First-principles data

Crystal, Space group, Case, Theory, Remark, Total spin moment ms of the cell [μ_B], max. atomic spin moment ms [μ_B]
stishovite (SiO2), P42/mnm, "Li substituting for Si, 1 in 8", LDA, "doubtful: the moment doesn't fit the electron count, so bands are partly filled on this k-mesh", 1.74, 0.155
Li2ZnSnSe4, Pc, "Pb substituting for Li (site 1 of 2), 1 in 8", LDA, doubtful, 0.014, 0.002